Simulation summary

formula	symmetry	lab value	method	result
RbLi2Au2Sb2	R-3m	-	r²SCAN+rVV10	Sb 5p orbital occupancy per atom 4.1; DOS-weighted average of E − EF over occupied Sb 5p states -2.23 eV
InHfTaO6	P-31c, no. 163	-	r2SCAN	principal EFG component Vzz at the In site 1.44 ×10²¹ V/m²; EFG asymmetry parameter η at the In site 0.00; In quadrupolar coupling magnitude 26.9 MHz; highest nuclear quadrupole resonance frequency of indium 4.48 MHz; principal EFG component Vzz at the Hf site 17.4 ×10²¹ V/m²; EFG asymmetry parameter η at the Hf site 0.00
BaAuBi3	Pmn21, no. 31	-	r²SCAN+rVV10	PDOS(EF) of barium 5d orbitals per eV per atom of Ba 0.30; PDOS(EF) of gold 5d orbitals per eV per atom of Au 0.11; PDOS(EF) of bismuth 6s orbitals per eV per atom of Bi 0.027; PDOS(EF) of bismuth 6p orbitals per eV per atom of Bi 0.48
Cu2GaSe2S	Cc	-	r2SCAN	volume 20.2 Å3/atom
MgAgGa2	I4/mmm, no. 139	-	r2SCAN	shear elastic modulus 15.7 GPa; elastic modulus 43.5 GPa; Poisson's ratio 0.39; density 6.40 g/cm3; K 66.2 GPa; AU 1.3
TiRuGe	P-62m, no. 189	-	r2SCAN	volume 14.9 Å3/atom
BaRhSn3	I4mm, no. 107	-	r2SCAN	first-neighbor distance r(Rh–Sn) 2.59 angstrom; first-neighbor distance r(Ba–Sn) 3.56 angstrom
AgIn(SO4)2	C2/m, no. 12	-	r2SCAN	bulk modulus 43 GPa
Ca2GdSbO6	Pc, no. 7	Ca2GdSbO6 (monoclinic double perovskite, P21/c): optical gap = 4.7 eV (powder, diffuse reflectance)	HSE06	theoretical energy gap 5.71 eV
LaCuO3	Ama2, no. 40	-	r2SCAN	effective electron mass in the a direction 1.3 m_e; electron effective mass along the c axis 5.4 m_e; me* along b 13 m_e
GdAgSn	P63mc, no. 186	-	r2SCAN	volume 24.2 Å3/atom
C8H9F2N3O4	P21	-	r²SCAN+rVV10	first-neighbor distance r(C–F) 1.39 angstrom